| compound | symmetry | system | method | result |
|---|---|---|---|---|
| CoFe3 | No. 166 | - | r²SCAN with spin–orbit coupling | magnetic anisotropy constant -0.10 MJ/m³; magnetic anisotropy energy -0.0073 meV per magnetic atom |
| Zn0.625Ni0.375WO4 | No. 13 | randomly mixed alloy | r²SCAN+U | net spin moment 0.00 μB/atom |
| Zn2PtNi2 | No. 12 | - | r²SCAN | field gradient Vzz (Pt) -8.40 ×10²¹ V/m²; field gradient's asymmetry (Pt) 0.91 |
| Ga2CaSb2O7 | No. 155 | - | r²SCAN | rms displacement at 298 K (Ca, c) 0.098 Å; rms displacement at 298 K (Ca, perpendicular to c) 0.097 Å; rms displacement at 298 K (Ga, c) 0.106 Å; rms displacement at 298 K (Ga, perpendicular to c) 0.089 Å; rms displacement at 298 K (Sb, c) 0.095 Å; rms displacement at 298 K (Sb, perpendicular to c) 0.096 Å |
| IrRhCo2 | No. 119 | - | r²SCAN | field gradient Vzz (Rh) -0.53 ×10²¹ V/m²; field gradient Vzz (Ir) -2.34 ×10²¹ V/m²; field gradient's asymmetry (Ir) 0.00; quadrupole coupling size (Ir) 46.2 MHz; highest NQR line (Ir) 23.1 MHz |
| Ba4Bi2O | I4mm | F on O's site, in the growth that favours it most | r²SCAN+rVV10 with HSE06 band edges | formation energy with Fermi level in mid gap -0.53 eV |
| moissanite-6H (SiC) | - | substitutional B impurity at the C site, Wyckoff 2b, x = 1/3, y = 2/3, z = 0.04, at the chemical potential limit most favourable to the defect | r²SCAN with HSE06 band edges | formation energy with Fermi level in mid gap 1.48 eV |
| Rh2NiFe5 | No. 139 | - | r²SCAN with spin–orbit coupling | orbital moments (spins along c, Rh) 0.062 μB; orbital moments (spins along a, Rh) 0.063 μB |
| AuCs4IBr2 | No. 10 | Mössbauer signal from 197Au nuclei | r²SCAN+rVV10 | quadrupole splitting (Au) 0.12 mm/s; field gradient Vzz (Au) 1.00 ×10²¹ V/m²; field gradient's asymmetry (Au) 0.80 |
| NaTiO5As | No. 14 | - | r²SCAN | electron polaron mass 3.9 m_e |
| NbCuO3 | No. 12 | O interstitial | r²SCAN with HSE06 band edges | transition level above valence band (-1/-2) 1.05 eV; transition level below conduction band (-1/-2) 1.16 eV |
| NaAg2OsCl8 | P2/m | - | r²SCAN+rVV10 | field gradient Vzz (Os) 14.0 ×10²¹ V/m²; field gradient's asymmetry (Os) 0.27; quadrupole coupling size (Os) 290 MHz; highest NQR line (Os) 147 MHz |